{"compound": "splitting of adsorbed MoOI3 into adsorbed MoOI2 and one iodine adatom on the silicon-terminated (10-11) plane of hexagonal MoSi2", "method": "harmonic transition-state theory on RPBE//rev-vdW-DF2", "remark": "the surface itself rearranges", "base-10 logarithm of the forward reaction rate constant in s⁻¹ at 200 °C": 12.4, "base-10 logarithm of the forward reaction rate constant in s⁻¹ at 300 °C": 12.4, "base-10 logarithm of the forward reaction rate constant in s⁻¹ at 400 °C": 12.4, "log10(k_rev/s⁻¹) at 300 °C, per site at unit coverages": 4.9}
{"compound": "the reaction CH2NH2* → CH2* + NH2* on Cu(111)", "method": "harmonic transition-state theory on RPBE//rev-vdW-DF2", "base-10 logarithm of the forward reaction rate constant in s⁻¹ at 200 °C": -1.9, "base-10 logarithm of the forward reaction rate constant in s⁻¹ at 300 °C": 0.7, "base-10 logarithm of the forward reaction rate constant in s⁻¹ at 400 °C": 2.5, "log10(k_rev/s⁻¹) at 300 °C, per site at unit coverages": 5.4}
{"compound": "the reaction AlH3(N(CH3)3)* → AlH3* + N(CH3)3* on Mo(110)", "method": "harmonic transition-state theory on optB88-vdW//rev-vdW-DF2", "remark": "the same calculation in rev-vdW-DF2 missed its lab check on barriers; the barrier may be too low, as DFT didn't follow the whole path; it probably has a faster way to split", "base-10 logarithm of the forward reaction rate constant in s⁻¹ at 200 °C": -0.9, "base-10 logarithm of the forward reaction rate constant in s⁻¹ at 300 °C": 1.5, "base-10 logarithm of the forward reaction rate constant in s⁻¹ at 400 °C": 3.2, "log10(k_rev/s⁻¹) at 300 °C, per site at unit coverages": 5.2, "log₁₀ of the surface reaction probability per collision from the gas phase at 300 °C": 0.0}
{"compound": "*CH2OH → *CHOH + *H on the Co/Si-terminated CoSi(100) facet", "method": "harmonic transition-state theory on RPBE//rev-vdW-DF2", "base-10 logarithm of the forward reaction rate constant in s⁻¹ at 200 °C": 9.3, "base-10 logarithm of the forward reaction rate constant in s⁻¹ at 300 °C": 10.0, "base-10 logarithm of the forward reaction rate constant in s⁻¹ at 400 °C": 10.6, "log10(k_rev/s⁻¹) at 300 °C, per site at unit coverages": 11.7}
{"compound": "step *Rh(acac)3 + *O → *Rh(CH3C(O)CHC(CH2)O)(acac)2 + *OH on the (111) facet of rhodium", "system": "acac: acetylacetonate", "method": "harmonic transition-state theory on optB88-vdW//rev-vdW-DF2", "remark": "the same calculation in rev-vdW-DF2 missed its lab check on barriers; the barrier may be too low, as DFT didn't follow the whole path", "log10 k_fwd (s⁻¹ per site, unit coverages) at 200 °C": 3.2, "log10 k_fwd (s⁻¹ per site, unit coverages) at 300 °C": 4.9, "log10 k_fwd (s⁻¹ per site, unit coverages) at 400 °C": 6.1, "log10(k_rev/s⁻¹) at 300 °C, per site at unit coverages": -1.8}
{"compound": "surface reaction CH3C(C)CHC(CH)CH3(ads) + O(ads) → CH3C(CH)CHC(C)CH2(ads) + OH(ads) on Ru(10-15)", "method": "harmonic transition-state theory on optB88-vdW//rev-vdW-DF2", "remark": "the same calculation in rev-vdW-DF2 missed its lab check on barriers", "log10 k_fwd (s⁻¹ per site, unit coverages) at 200 °C": 0.3, "log10 k_fwd (s⁻¹ per site, unit coverages) at 300 °C": 2.5, "log10 k_fwd (s⁻¹ per site, unit coverages) at 400 °C": 4.1, "log10(k_rev/s⁻¹) at 300 °C, per site at unit coverages": 2.3}
{"compound": "*CH2C(N)NH → *CH2C(N)N + *H on the Ni/Si-terminated NiSi(111) facet", "method": "harmonic transition-state theory on rev-vdW-DF2", "remark": "this method missed its lab check on barriers; the surface itself rearranges", "base-10 logarithm of the forward reaction rate constant in s⁻¹ at 200 °C": -0.7, "base-10 logarithm of the forward reaction rate constant in s⁻¹ at 300 °C": 1.8, "base-10 logarithm of the forward reaction rate constant in s⁻¹ at 400 °C": 3.5, "log10(k_rev/s⁻¹) at 300 °C, per site at unit coverages": 1.2}
{"compound": "elementary step Al(CH3)2Cl* + CoCl2* → Al(CH3)2Cl2* + CoCl* on Al/Co-terminated CoAl(110)", "method": "harmonic transition-state theory on r2SCAN+rVV10//rev-vdW-DF2", "remark": "the same calculation in rev-vdW-DF2 missed its lab check on barriers; the energy of spin polarization is rev-vdW-DF2's; close to its periodic image, so may depend on the cell's size; may be too high, as its change with spin is borrowed; only an estimate, as no saddle converged; the slab's lower magnetic state isn't used", "log10 k_fwd (s⁻¹ per site, unit coverages) at 200 °C": 8.0, "log10 k_fwd (s⁻¹ per site, unit coverages) at 300 °C": 8.7, "log10 k_fwd (s⁻¹ per site, unit coverages) at 400 °C": 9.3}
{"compound": "CH2CHCH2* dissociation to CH2CHCH* + H* at the (111) surface of iridium", "method": "harmonic transition-state theory on optB88-vdW//rev-vdW-DF2", "remark": "the same calculation in rev-vdW-DF2 missed its lab check on barriers", "base-10 logarithm of the forward reaction rate constant in s⁻¹ at 200 °C": 7.3, "base-10 logarithm of the forward reaction rate constant in s⁻¹ at 300 °C": 8.2, "base-10 logarithm of the forward reaction rate constant in s⁻¹ at 400 °C": 8.8, "log10(k_rev/s⁻¹) at 300 °C, per site at unit coverages": 7.5}
{"compound": "reaction Al(CH3)2* → Al(CH3)* + CH3* on Al/Ni-terminated NiAl(110) precovered with 6.4 CH per nm²", "system": "0.94 nm² cell", "method": "harmonic transition-state theory on rev-vdW-DF2", "remark": "this method missed its lab check on clean surfaces' barriers; the layer has a lower arrangement that the search missed", "base-10 logarithm of the forward reaction rate constant in s⁻¹ at 200 °C": 7.3, "base-10 logarithm of the forward reaction rate constant in s⁻¹ at 300 °C": 8.2, "base-10 logarithm of the forward reaction rate constant in s⁻¹ at 400 °C": 8.8}
{"compound": "hydrogen transfer from adsorbed SiHN(C(CH3)(NCH3))(CH3) to the Ru/Si-terminated CsCl-type RuSi(110) surface leaving adsorbed SiN(C(CH3)(NCH3))(CH3)", "method": "harmonic transition-state theory on r2SCAN+rVV10//rev-vdW-DF2", "remark": "the same calculation in rev-vdW-DF2 missed its lab check on barriers", "base-10 logarithm of the forward reaction rate constant in s⁻¹ at 200 °C": -1.3, "base-10 logarithm of the forward reaction rate constant in s⁻¹ at 300 °C": 1.0, "base-10 logarithm of the forward reaction rate constant in s⁻¹ at 400 °C": 2.5, "log10(k_rev/s⁻¹) at 300 °C, per site at unit coverages": 3.3}
{"compound": "the reaction SiH2* → SiH* + H* on W(110)", "method": "harmonic transition-state theory on optB88-vdW//rev-vdW-DF2", "remark": "the same calculation in rev-vdW-DF2 missed its lab check on barriers", "base-10 logarithm of the forward reaction rate constant in s⁻¹ at 200 °C": 12.7, "base-10 logarithm of the forward reaction rate constant in s⁻¹ at 300 °C": 12.7, "base-10 logarithm of the forward reaction rate constant in s⁻¹ at 400 °C": 12.7, "log10(k_rev/s⁻¹) at 300 °C, per site at unit coverages": 9.4}
{"compound": "the reaction Ta(N(CH3)2)* → Ta(CH3NCH2)* + H* on N-terminated ε-TaN(10-11)", "method": "harmonic transition-state theory on r2SCAN+rVV10//rev-vdW-DF2", "remark": "the same calculation in rev-vdW-DF2 missed its lab check on barriers; the barrier may be too low, as DFT didn't follow the whole path", "base-10 logarithm of the forward reaction rate constant in s⁻¹ at 200 °C": 8.4, "base-10 logarithm of the forward reaction rate constant in s⁻¹ at 300 °C": 9.1, "base-10 logarithm of the forward reaction rate constant in s⁻¹ at 400 °C": 9.6, "log10(k_rev/s⁻¹) at 300 °C, per site at unit coverages": -0.8}
{"compound": "the reaction Ti(NH2)Cl2* → Ti(NH)Cl2* + H* on N/Ti-terminated TiN(100)", "method": "harmonic transition-state theory on r2SCAN+rVV10//rev-vdW-DF2", "remark": "the same calculation in rev-vdW-DF2 missed its lab check on barriers", "base-10 logarithm of the forward reaction rate constant in s⁻¹ at 200 °C": 3.8, "base-10 logarithm of the forward reaction rate constant in s⁻¹ at 300 °C": 5.3, "base-10 logarithm of the forward reaction rate constant in s⁻¹ at 400 °C": 6.4, "log10(k_rev/s⁻¹) at 300 °C, per site at unit coverages": 6.0}
{"compound": "decomposition ScBr* ⟶ Sc* + Br* over Al/Sc-terminated Al3Sc(111)", "method": "harmonic transition-state theory on optB88-vdW//rev-vdW-DF2", "remark": "the same calculation in rev-vdW-DF2 missed its lab check on barriers", "base-10 logarithm of the forward reaction rate constant in s⁻¹ at 200 °C": 1.7, "base-10 logarithm of the forward reaction rate constant in s⁻¹ at 300 °C": 3.5, "base-10 logarithm of the forward reaction rate constant in s⁻¹ at 400 °C": 4.9, "log10(k_rev/s⁻¹) at 300 °C, per site at unit coverages": 11.8}
{"compound": "formation of SiI2CH3* and an adsorbed iodine atom from SiI3CH3* on silicon-terminated C49-type TiSi2(021) (Miller indices for a < c < b)", "method": "harmonic transition-state theory on rev-vdW-DF2", "remark": "this method missed its lab check on barriers", "base-10 logarithm of the forward reaction rate constant in s⁻¹ at 200 °C": 12.1, "base-10 logarithm of the forward reaction rate constant in s⁻¹ at 300 °C": 12.2, "base-10 logarithm of the forward reaction rate constant in s⁻¹ at 400 °C": 12.2, "log10(k_rev/s⁻¹) at 300 °C, per site at unit coverages": -0.4, "log₁₀ of the surface reaction probability per collision from the gas phase at 300 °C": -0.5}